Computed values

Formula	Symmetry	Theory	Result
BaAu6Si2	P4/mmm	r²SCAN	minimum Au–Si interatomic distance 2.55 Å; shortest Au–Au distance 2.90 Å; minimum Ba–Au interatomic distance 3.33 Å
tetragonal Y₂Pt₂Bi	P4/mbm	r²SCAN	shortest Pt–Pt distance 2.82 Å; minimum Y–Pt interatomic distance 2.94 Å; minimum Pt–Bi interatomic distance 3.15 Å
Na2Tl2OsO6	C2/m	r²SCAN	minimum Os–O interatomic distance 1.85 Å; minimum Na–O interatomic distance 2.37 Å; minimum Tl–O interatomic distance 2.55 Å
cubic La₃Ni₄Al₄	I4̄3m	r²SCAN	minimum Ni–Al interatomic distance 2.38 Å; minimum La–Al interatomic distance 3.09 Å